Calculated properties

PBE predicts that Ru2PtNiGe4 (space group Pm, no. 6) has an atomic volume of 15.1 Å³/atom.